Simulation summary

KTlCu2Br3Cl (P1) by DFT-PBEsol -> incompressibility 12 GPa
YVO4 (I41/amd) by DFT-r2SCAN -> incompressibility 141 GPa; vs measured: bulk modulus 138 GPa
BaSrGa2Al2 (P4mm) by SevenNet-0 (machine-learned potential) -> incompressibility 29 GPa
MgCdHg2Te4 (P-42m) by vdW-DF3-opt2 -> incompressibility 38 GPa
NaLi2Nb3O6 (Cm) by MACE-MPA-0 (machine-learned potential) -> incompressibility 154 GPa
Ag8In (I4/mmm) by PET-OMat-S (machine-learned potential) -> incompressibility 86 GPa
Ba2RuRhSi2 (P-4m2) by DFT-PBEsol -> incompressibility 26 GPa
LiYPdSn (F-43m) by DFT-PBEsol -> incompressibility 93 GPa
cubic SrF2 (Fm-3m), starting from the CaF2 prototype by DFT-r2SCAN -> incompressibility 75 GPa; vs measured: bulk modulus 71.3 GPa
Ru2SiP (P4/mmm) by vdW-DF2 -> incompressibility 180 GPa
NaLiSe (P42/mmc) by PET-MAD-S 1.6 (machine-learned potential) -> incompressibility 29 GPa
CoNi2Al3 (P4/mmm) by DFT-r2SCAN -> incompressibility 183 GPa